Simulation summary

crystal & symmetry & system & method & remark & result \\
\hline
α-YSF & P4/nmm & (100) surface, 20.5 Å film & DFT-HSE06 & - & surface energy 0.7 J/m² \\
scandium(III) selenide (Sc2Se3) & #11 & (010) facet, thickness t = 13.3 Å & DFT-PBEsol & - & ionization potential 5.6 eV \\
GdTaO4 & P2/c & - & SOGGA & - & largest spin moment on one atom 6.786 μB \\
Sc6CrTe2 & P-62m & I substituting for Te, 1 in 6 & DFT (LDA) & doubtful: it includes the strain energy of another functional's geometry & substitution energy 0.9 eV \\
Ti4NbAl5 & #8 & Si on the Al site (next to 6 Al, 2 Nb and 4 Ti), substituted fraction x = 1/15 & DFT-HSE06 & - & substitution energy 0.0 eV \\
(11-20)-oriented HgZn3S3Se surface & #160 & thickness t = 9.8 Å & DFT-HSE06 & - & electron affinity 3.9 eV \\
BaHfSe3 & Cmcm & (001) surface, 5.2 Å film & DFT-HSE06 & - & mean distance to the nearest neighbour 2.709 Å; distance between the film's outermost nuclei 3.423 Å; shortest distance between two atoms 2.526 Å \\
Mg6SeSTe4 & #8 & - & DFT-PBEsol & doubtful: it relaxed to a cell whose proportions differ from the given one's by over 8% & volume 30 Å³ per atom \\
(101)-oriented V3CoNi2 surface & #123 & thickness t = 9.8 Å & DFT-PBEsol & - & density of states within about 0.2 eV of the Fermi level 1.271 states/eV per atom \\
TiTa2VSi8 & #5 & neutral H interstitial defect, 36-site supercell & DFT-PBEsol & - & density of states within about 0.4 eV of the Fermi level 0.438 states/eV per atom \\
Rb6TeSF2 & #225 & - & DFT-r2SCAN & - & bulk modulus 22 GPa \\
Ga2Al2P3Sb & #38 & Sn on the Sb site, substituted fraction x = 1/4 & DFT-r2SCAN & doubtful & net spin moment of the cell 0.257 μB; largest spin moment on one atom 0.045 μB \\